Simulation summary

- Pt1 Ti6 Zn1 (space group No. 200), (100) facet: DFT (r2SCAN) adsorption energy of intact N2 (r²SCAN) -2.85 eV
- Ni4SnGe3 (space group P21/m), (001) surface: DFT (r2SCAN) (remark: on the Ge side of (001), nearest to Ge and Ni) activation barrier Ea for H2O(ads) dissociation calculated with the r2SCAN functional 1.05 eV, H2O dissociation barrier starting from the gas-phase molecule at the r2SCAN level 0.56 eV, energy of dissociatively adsorbed H2O with adjacent fragments, using the r²SCAN functional -0.58 eV, r2SCAN TS energy for H2O dissociation relative to the gas-phase molecule and clean surface 0.555 eV
- Y2Ge2O7 (space group P-1): DFT (r2SCAN) incompressibility 126 GPa
- Si4 Th5 (space group No. 92), (100) facet: DFT (r2SCAN) work function 3.38 eV
- Co1 Sc1 Te1 (space group No. 216): r²SCAN+rVV10 magnetic moment per atom 0.00 Bohr magnetons per atom
- Ba3 O6 Y2 (space group No. 139): DFT (r2SCAN) smallest energy separation to the next band among states near the valence band maximum 0.04 eV, minimum eigenvalue of the hole effective-mass tensor 1.14 m_0, absolute VBM offset between spin channels 0.00 eV, vertical energy spacing from the valence band edge to the next band below 0.11 eV
- Cl1 La4 Sb3 (space group No. 139): r²SCAN+rVV10 magnetic moment per atom 0.00 Bohr magnetons per atom
- alpha-silicon nitride: DFT (r2SCAN) shear modulus of elasticity 145 GPa, E-modulus 362 GPa [experimental value: Young's modulus 310 GPa (α, ceramic); Si3N4 (β, P63/m): shear modulus 122 GPa (ceramic, hot-pressed, directional average)]
- Fe1 Ge15 Se8 Te8 (space group No. 1): DFT (r2SCAN) theoretical band-gap energy 0.71 eV
- Cu2 Mg1 Sn1 Te4 (space group No. 121): DFT (r2SCAN) formation energy per atom -0.38 eV per atom
- La2 O1 Sn1 (space group No. 63): r²SCAN+rVV10 shear modulus of elasticity 32 GPa, E-modulus 83 GPa
- Cd1 Hg2 S4 Zn1 (space group No. 121): DD-r²SCANH with spin-orbit coupling theoretical band-gap energy 1.53 eV
- Ba1 Hg2 Na2 O4 (space group No. 125): DFT (r2SCAN) crystal density 6.18 g/cm3, signed distance to the hull of all other phases (positive above) 198 meV/atom, atomisation energy per atom 3.09 eV per atom
- NiS2O6F2 (space group R-3): r²SCAN+U+rVV10 crystal density 3.03 g/cm3, signed distance to the hull of all other phases (positive above) -44 meV/atom
- Ir32In15B32P (space group C2/m), (11-1) surface: DFT (r2SCAN) surface energy per unit area 1.32 J/m2
- CsLaZnTe3 (space group Cmcm), (010) surface: the study of adsorption in HSE06 (starting from r²SCAN+rVV10's structures) hydrogen adsorption energy calculated with the HSE06 hybrid functional 1.63 eV